formula & symmetry & case & theory & remark & result \\
\hline
YGaAl$_{2}$N$_{4}$ & P3m1 & ε_[0001] = -3%, uniaxial & PBE & - & lowest ω$_{opt}$(Γ) (< 0 if imaginary) 76.01 cm-1; mean clamped-ion dielectric constant 5.909; zero-frequency electronic refractive index (directional average) 2.431; birefringence n$_{∥}$ − n$_{⊥}$ relative to the optic axis -0.098 \\
galena (PbS) & Fm-3m & ε_[001] = +2.4%, uniaxial & revPBE & doubtful: the differences between the cells may be largely numerical noise or rounding & lowest ω$_{opt}$(Γ) (< 0 if imaginary) -34.89 cm-1 \\
HfW5N6 & C2/m & - & PET-OMat-S (machine-learned potential) & - & lowest ω$_{opt}$(Γ) (< 0 if imaginary) -263.2 cm-1 \\
In$_{4}$PAsSb$_{2}$ & I-4 & - & LDA & - & lowest ω$_{opt}$(Γ) (< 0 if imaginary) 44.89 cm-1 \\
ordered Mg$_{0.5}$Zn$_{0.5}$O & I4$_{1}$/amd & - & PBEsol & - & lowest ω$_{opt}$(Γ) (< 0 if imaginary) 158.2 cm-1; mean clamped-ion dielectric constant 4.191; zero-frequency electronic refractive index (directional average) 2.047; birefringence n$_{∥}$ − n$_{⊥}$ relative to the optic axis -0.052 \\
TaSnSe$_{4}$ & P2/m & - & rev-vdW-DF2 & - & lowest ω$_{opt}$(Γ) (< 0 if imaginary) -87.80 cm-1 \\
AgPtCu6 & P-6m2 & - & MACE-MPA-0 (machine-learned potential) & - & lowest ω$_{opt}$(Γ) (< 0 if imaginary) 68.82 cm-1 \\
hcp Mg & P6$_{3}$/mmc & under biaxial strain of -1.5% in the (10-10) plane & PBEsol & - & lowest ω$_{opt}$(Γ) (< 0 if imaginary) 135.1 cm-1 \\